Computed values

With PET-OMat-S (machine-learned potential), we obtain for Sc8Se3Sn4Te [R-3m] a bulk modulus of 62 GPa.

Calculations on K4ThSe4 [C2/m] with HSE03 yield a bulk modulus of 19 GPa.